β-Si3N4(0001) with 6.0 Cl and 6.0 NH per nm², surface N atom (bonded to H and 2 Si; 1.9 Å below the surface's top heavy atom; one of 9 alike) | r2SCAN+rVV10 | N–H bond length 1.01 Å | shortest N–Si bond 1.69 Å | max. N-Si bond distance 1.70 Å